Simulation summary

According to DFT-PBEsol, NiMnCo2B2 (Fmm2) (+2.25% shear deformation between [001] and [100]) has a total magnetic moment per atom of 0.8 μB per atom.
According to DFT-PBEsol, NiSiO3 (R-3) (-0.75% uniaxial strain along [0001]) has a total magnetic moment per atom of 0.4 μB per atom.
According to rVV10, 1T-vanadium(IV) sulfide (+1.12% shear deformation between [11-20] and [0001]) has a total magnetic moment per atom of 0.2 μB per atom.
At the LDA (VWN) level, TiAg5 (P4/mmm) (on the lattice of ZrAg5) shows a total magnetic moment per atom of 0.0 μB per atom.
At the HISS level, AuCo3Ca2 (R-3m) (-1% biaxial strain parallel to (10-10)) shows a total magnetic moment per atom of 0.8 μB per atom.
According to DFT-PBEsol, Sc2ZrCo3 (P4/mmm) has a total magnetic moment per atom of 0.2 μB per atom.
According to PBEsol+U+SOC, EuSb2O4I (P4/mmm) has a total magnetic moment per atom of 0.7 μB per atom.
According to DFT-r2SCAN, Pd2NiNa2 (C2/m) has a total magnetic moment per atom of 0.3 μB per atom.
According to HLE17, MoSrF6 (P312) (+1.6% biaxial strain parallel to (11-20)) has a total magnetic moment per atom of 0.2 μB per atom.
At the DFT-HSE06 level, Pt2NbMn (P4/mmm) shows a total magnetic moment per atom of 0.5 μB per atom.
At the DFT-r2SCAN level, SnCoAg2S4 (I-42m) (+0.8% biaxial strain parallel to (100)) shows a total magnetic moment per atom of 0.0 μB per atom.
At the MS0 level, Sn2Pr2O5S2 (I4/mmm) (at the lattice parameters of Pr2Ti2O5S2) shows a total magnetic moment per atom of 0.4 μB per atom.
At the vdW-DF2 level, NiIrCa2 (R3m) shows a total magnetic moment per atom of 0.0 μB per atom.
At the DFT (LDA) level, Mn2Hg2CdO5 (R3m) shows a total magnetic moment per atom of 0.9 μB per atom.
At the DD-r2SCANH level, CoSnF6 (R-3) shows a total magnetic moment per atom of 0.4 μB per atom.
According to DFT-HSE06, manganese distannide (I4/mcm) has a total magnetic moment per atom of 1.3 μB per atom.
According to optB88-vdW+SOC, La2CoNiO6 (R-3) has a total magnetic moment per atom of 0.2 μB per atom.
According to DFT-r2SCAN, CuGdOSe (P4/nmm) has a total magnetic moment per atom of 1.8 μB per atom.
At the DFT-r2SCAN level, Cr2TaS6 (C2/m) shows a total magnetic moment per atom of 0.6 μB per atom.
According to DFT-PBEsol, RuCo3Mo4W2 (Amm2) (remark: doubtful: two programs disagree under PBEsol) has a total magnetic moment per atom of 0.1 μB per atom.
At the r2SCAN+rVV10 level, TiMo2S3Se3 (R3) (at the lattice parameters of Zr2TiS3Se3) shows a total magnetic moment per atom of 0.4 μB per atom.
At the PBEsol+SOC level, V2HfC (Cmmm) (at the lattice parameters of HfTi2C) shows a total magnetic moment per atom of 0.1 μB per atom.
According to LDA (VWN), RuTeF (P3m1) has a total magnetic moment per atom of 0.3 μB per atom.
According to PBEsol+SOC, VCsI6 (C2/m) has a total magnetic moment per atom of 0.1 μB per atom.
At the MS-PBEl level, MnCuGa (P63/mmc) shows a total magnetic moment per atom of 1.1 μB per atom.
According to DFT-PBEsol, Fe2TlNaS4 (C2) (remark: doubtful: a reported test of magnetic order or of stability may not show what is said of it) has a total magnetic moment per atom of 0.0 μB per atom.
According to DFT (LDA), SnFe6Ge (P4/mmm) (at the lattice parameters of Fe6AlGe) has a total magnetic moment per atom of 1.4 μB per atom.
According to mBEEF, AgCo3La2Si4 (C222) has a total magnetic moment per atom of 0.3 μB per atom.
According to DFT-PBEsol, WTiS2Te2 (P-6m2) has a total magnetic moment per atom of 0.0 μB per atom.
According to DFT (LDA), ReCaF6 (R-3) (-1% biaxial strain parallel to (11-20)) has a total magnetic moment per atom of 0.4 μB per atom.
At the BLYP level, Fe2CoPd (Cmmm) shows a total magnetic moment per atom of 1.9 μB per atom.
At the DFT (LDA) level, Cr3Co4Ge2 (P-3m1) shows a total magnetic moment per atom of 0.7 μB per atom.